* ScSbSe2Te (R3m): optB88-vdW heat of formation -1.01 eV per atom
* SnCuO₃ (R32): HSEsol magnetic moment per atom 0.20 Bohr magnetons per atom
* Ti₂ZrHfO₈ (Cm): GGA-PBE (remark: doubtful: the cell may not be fully relaxed) cell length a 10.94 Å, b lattice parameter 3.915 Å, lattice constant c 7.829 Å, D_calc 5.238 g/cm^3, mean distance to the closest neighbouring atom 1.993 Å, conventional unit cell angle β 111.0 deg
* W₄S₅Te₃ (Cm): optB88-vdW CBM effective mass 0.53 m₀
* K2GeAs2 (Ibam), +3% biaxial strain in the (001) plane: GGA-PBEsol distance from K to its farthest first-shell neighbor 3.630 Å, εzz (z normal to the (001) plane) -0.684 %
* Cu2InGaO4 (P-6m2), +1.5% uniaxial strain along [0001], other dimensions held: PBE0 calculated band gap 2.27 eV
* In4TeSe2S (P3m1): PBE+D3(BJ) (remark: doubtful) D_calc 5.360 g/cm^3
* BaSrHf2O6 (P4/mmm), at 6 GPa: r²SCAN cell length a 4.091 Å, lattice constant c 8.182 Å, D_calc 8.220 g/cm^3, mean distance to the closest neighbouring atom 2.206 Å, smallest first-neighbour distance of hafnium 2.020 Å, distance from Hf to its farthest first-shell neighbor 2.071 Å
* SnPI (Cm): PBE+D3 (remark: doubtful: it includes the strain energy of another functional's geometry) heat of formation -0.12 eV per atom
* Fe₂BiLaO₆ (R3), under biaxial strain of +1.6% in the (0001) plane: HSE magnetic moment per atom 1.00 Bohr magnetons per atom
* GaC (P6₃/mmc): LAK (remark: doubtful) mean Fermi velocity ⟨vF⟩ 7.456 10⁵ m/s
* NaCl-type LaSe, pressure: 1.5 GPa: GGA-PBEsol (remark: without LO-TO splitting) highest-frequency Γ mode without LO–TO splitting 194 cm-1